Calculated properties

Within r2SCAN+rVV10, amorphous Sn72Ga28 oxide (remark: a learned potential made the glass; this method failed its lab check; its conductivities tend to be low) is found to have a κAF(100 K) of 0.448 W m-1 K-1, a κAF(150 K) of 0.603 W m-1 K-1, a κAF(200 K) of 0.711 W m-1 K-1, a κAF(250 K) of 0.787 W m-1 K-1, a κAF(400 K) of 0.906 W m-1 K-1 and a κAF(500 K) of 0.942 W m-1 K-1.

Within r2SCAN+rVV10, amorphous Si91Sr9 oxide (remark: a learned potential made the glass) is found to have an ion-clamped dielectric constant of 2.24 and a static permittivity εs of 4.65.